silver(I) fluoride (AgF) [P6₃/mmc], (10-10) face, 13.2 Å film by GGA-PBEsol -> specific surface energy 0.34 J m⁻²
BaAg₂Zn₂(100) surface [I4/mmm], 7.1 Å film by r2SCAN+SOC -> specific surface energy 0.69 J m⁻²